the aqueous conversion of [Ag(C3H2O4)(H2O)2]⁻ (roughly seesaw, singlet, ligand bound by 2 carboxyl O) to [Ag(C3H2O4)(H2O)2]⁻ (T-shaped, singlet, ligand bound by 1 carboxyl O), ligand, in any protonation state: malonate by ωB97M-V/SMD//B3LYP-D4 with no outer waters (remark: not checked against measurements) => standard Gibbs free energy change at 25 °C 1.5 kJ mol⁻¹
aqueous conversion of [WOF2(OH)(H2O)2] (distorted octahedral, doublet) to [WOF2(OH)(H2O)] (trigonal bipyramidal, doublet), balancing H2O in the liquid state by r²SCAN-D4/SMD//B3LYP-D4 with no outer waters (remark: not checked against measurements) => standard Gibbs free energy change at 25 °C 7.4 kJ mol⁻¹
aqueous conversion of [NbO(OH)3(H2O)2] (distorted octahedral, singlet) to [NbO(OH)3] (tetrahedral, singlet), balancing H2O in the liquid state by r²SCAN-D4/SMD//B3LYP-D4 with no outer waters (remark: not checked against measurements) => standard Gibbs free energy change at 25 °C 1.2 kJ mol⁻¹
the aqueous conversion of [NbO(OH)(H2O)4]²⁺ (distorted octahedral, singlet) to [NbO(OH)(H2O)5]²⁺ (pentagonal bipyramidal, singlet), balanced by liquid water by PBE0-D3(BJ)/SMD//B3LYP-D4 with no outer waters (remark: not checked against measurements) => standard Gibbs free energy change at 25 °C 17.3 kJ mol⁻¹
aqueous conversion of [Mn(HO2)2(H2O2)(OH)(H2O)2] (octahedral, quintet, ligand bound by 2 O and 1 OH, protonated at O ×3 and coordinated O) to [Mn(HO2)3(H2O)2] (square pyramidal, quintet, ligand bound by 3 O, protonated at O ×3), balanced by liquid water; ligand, in any protonation state: peroxide by LC-ωPBE-D3(BJ)/SMD//B3LYP-D4 with no outer waters (remark: not checked against measurements) => standard Gibbs free energy change at 25 °C -10.0 kJ mol⁻¹
aqueous conversion of [Hf(NO3)(OH)3(H2O)3] (capped octahedral, singlet, ligand bound by 1 O) to [Hf(NO3)(OH)3(H2O)2] (octahedral, singlet, ligand bound by 1 O), balanced by liquid water; ligand, in any protonation state: nitrate by r²SCAN-D4/SMD//B3LYP-D4 with no outer waters (remark: not checked against measurements) => standard Gibbs free energy change at 25 °C -17.5 kJ mol⁻¹
the aqueous conversion of [Y(C6H4O2)(H2O)7]⁺ (capped square antiprismatic, singlet, ligand bound by 2 phenolic O) to [Y(C6H4O2)(H2O)6]⁺ (dodecahedral, singlet, ligand bound by 2 phenolic O), balanced by liquid water; ligand, in any protonation state: catecholate by ωB97M-V/SMD//B3LYP-D4 with no outer waters (remark: not checked against measurements) => standard Gibbs free energy change at 25 °C -19.9 kJ mol⁻¹
aqueous conversion of [TiO(H2PO4)(H2O)4]⁺ (distorted octahedral, singlet, ligand bound by 1 phosphoryl O, protonated at phosphoryl O ×2) to [TiO(H2PO4)(H2O)3]⁺ (square pyramidal, singlet, ligand bound by 1 phosphoryl O, protonated at phosphoryl O ×2), balanced by liquid water; ligand, in any protonation state: phosphate by PBE0-D3(BJ)/SMD//B3LYP-D4 with no outer waters (remark: not checked against measurements) => standard Gibbs free energy change at 25 °C 4.2 kJ mol⁻¹
aqueous conversion of [ZnF4]²⁻ (tetrahedral, singlet) to [ZnF4(H2O)2]²⁻ (octahedral, singlet), balancing H2O in the liquid state by ωB97M-V/SMD//B3LYP-D4 with 12 explicit outer waters and a learned potential's vibrations (remark: not checked against measurements; unsure by about 10 kJ/mol) => standard Gibbs free energy change at 25 °C 3.0 kJ mol⁻¹
aqueous conversion of [Ce(SO4)2(OH)(H2O)3]⁻ (distorted dodecahedral, singlet, ligand bound by 4 sulfuryl O) to [Ce(SO4)2(OH)(H2O)3]⁻ (pentagonal bipyramidal, singlet, ligand bound by 3 sulfuryl O), ligand, in any protonation state: sulfate by PBE0-D3(BJ)/SMD//B3LYP-D4 with no outer waters (remark: not checked against measurements) => standard Gibbs free energy change at 25 °C 4.4 kJ mol⁻¹
the aqueous conversion of [AlF(OH)(H2O)4]⁺ (octahedral, singlet) to [AlF(OH)(H2O)3]⁺ (trigonal bipyramidal, singlet), balanced by liquid water by ωB97M-V/SMD//B3LYP-D4 with no outer waters (remark: not checked against measurements) => standard Gibbs free energy change at 25 °C 11.3 kJ mol⁻¹
the aqueous conversion of [Ta(C4H4O5)(OH)3(H2O)] (distorted octahedral, singlet, ligand bound by 1 alcohol O and 1 carboxyl O, protonated at carboxyl O) to [Ta(C4H4O5)(OH)3] (octahedral, singlet, ligand bound by 1 alcohol O and 2 carboxyl O, protonated at carboxyl O), balanced by liquid water; ligand, in any protonation state: L-malate by ωB97M-V/SMD//B3LYP-D4 with no outer waters (remark: not checked against measurements) => standard Gibbs free energy change at 25 °C -1.2 kJ mol⁻¹
aqueous conversion of [Bi(CH3N5)(OH)(H2O)5]²⁺ (distorted pentagonal bipyramidal, singlet, ligand bound by 1 ring N, protonated at ring N) to [Bi(CH3N5)(OH)(H2O)3]²⁺ (square pyramidal, singlet, ligand bound by 1 ring N, protonated at ring N), balanced by liquid water; ligand, in any protonation state: 5-aminotetrazolate by r²SCAN-D4/SMD//B3LYP-D4 with no outer waters (remark: not checked against measurements) => standard Gibbs free energy change at 25 °C -2.2 kJ mol⁻¹
aqueous conversion of [Ba(C2H6O7P2)(H2O)6] (distorted capped square antiprismatic, singlet, ligand bound by 1 alcohol OH and 2 phosphoryl O, protonated at coordinated alcohol O and phosphoryl O ×2) to [Ba(C2H6O7P2)(H2O)7] (capped square antiprismatic, singlet, ligand bound by 2 phosphoryl O, protonated at alcohol O and phosphoryl O ×2), balanced by liquid water; ligand, in any protonation state: 1-hydroxyethane-1,1-diphosphonate by PBE0-D3(BJ)/SMD//B3LYP-D4 with no outer waters (remark: not checked against measurements) => standard Gibbs free energy change at 25 °C 16.3 kJ mol⁻¹
aqueous conversion of [Fe(NO2)(H2O)5]²⁺ (pentagonal bipyramidal, sextet, ligand bound by 2 O) to [Fe(NO2)(H2O)4]²⁺ (octahedral, sextet, ligand bound by 2 O), balanced by liquid water; ligand, in any protonation state: nitrite by r²SCAN-D4/SMD//B3LYP-D4 with no outer waters (remark: not checked against measurements) => standard Gibbs free energy change at 25 °C 20.3 kJ mol⁻¹
aqueous conversion of [RuF(OH)4(H2O)]⁻ (octahedral, triplet) to [RuF(OH)4]⁻ (trigonal bipyramidal, singlet), balancing H2O in the liquid state by ωB97M-V/SMD//B3LYP-D4 with no outer waters (remark: not checked against measurements) => standard Gibbs free energy change at 25 °C 14.7 kJ mol⁻¹